crystal, space group, case, functional, remark, result
Q³ α-cristobalite SiO2(101) surface (4.9 SiOH nm⁻²), -, "band of the Hf-O stretch of O bonded to Ge and Hf (mixed with the Ge-O stretch of O bonded to Ge and Hf; one mode per cell) at the reacting site after the step Ge-O-H* + HfCl4 → Ge-O-HfCl3* + HCl (earlier: GeCl4 binds at O-H and loses Cl as HCl, then H2O replaces the grafted group's Cl with OH, releasing HCl (three times)), cell covering 1.6 square nanometres", PBEsol, the product may have lower forms, bond length averaged over the stretching bonds 1.922 Å
θ-aluminium oxide, C2/m, "(N_O + H_i) complex, charge -1, spin 1/2, on the O site with 3 Al at a mean 1.83 Å, about Cs symmetry, nucleus: O with 3 Al at 1.79 to 1.86 Å, 2.39 Å from the atom with the most spin, mean of 2 alike", HSE06, this charge is never the stable one, ¹⁷O A_iso -68.8 MHz; ¹⁷O anisotropic hfi parameter (A∥ − a)/2 -4.69 MHz; ¹⁷O CQ 2.93 MHz; EFG asymmetry parameter η 0.08; Voronoi spin population of the atom 0.037 electrons; s contribution to the site's PAW-sphere spin magnetisation 0.007 electrons
Si, Fd-3m, "interstitial He at the 90° Shockley partial, Burgers vector 1/6⟨112⟩, line along ⟨110⟩, glide plane (111), core structure: glide set, with the single-period reconstruction, one defect per 15.4 Å of line", HSE06 on r2SCAN geometries, not checked against measurements, "most stable charge state at the dislocation core with the Fermi level at mid-gap 0.00 e; thermodynamically stable defect charge state in bulk, midgap Fermi level 0.00 e"
the gas-phase reaction HfCl4 + SiH3OSiOSiH3 → Hf(SiCl(OSiH3)2)Cl3, -, "second reactant: a molecular model of a twofold Si, which is a silylene; surface modeled: silica", ωB97X-D3(BJ), "the new group bends back onto the metal, which a surface may not allow", ZPE contribution to the enthalpy of reaction 5.5 kJ mol⁻¹
CH2CHCH2 adsorbed on Ir(100), -, 1.19 nm² of surface per periodic cell, RPBE//rev-vdW-DF2, "a forced packing, past saturation", "E_f per adsorbate at 6.7 nm⁻² (average, referenced to CH4(g) and H2(g)) 4.01 eV"
titanium monocarbide, Fm-3m, Ga_i defect, r²SCAN, not checked against measurements; it pushes an atom of C off its site, E_sol(Ga) vs. bulk Ga 6.28 eV
β-Si3N4(0001) with surface Si-H and NH densities of 6.0 and 6.0 nm⁻², -, "etch step (*N)2(*NH)SiH + HF(g) + HF(g) → (*N)(*NH)SiHF + *NH + HF(g) (HF breaking the Si-N back bond (to *N), with a second HF as the proton's relay), computational cell spanning 1.50 nm² in the surface plane", r2SCAN+rVV10, -, d(Si–F) of the new bond in the product 1.61 Å; d(N–H) of the new bond in the product 1.01 Å
Cu at the Σ19 (331)[1-10] symmetric tilt grain boundary in fcc Al, -, "substituting on the most open Al site, one solute atom per 0.87 nm²", r²SCAN, this method missed its lab check, "dopant or impurity segregation energy, bulk Al substitutional site as zero (negative if trapped) 0.30 eV"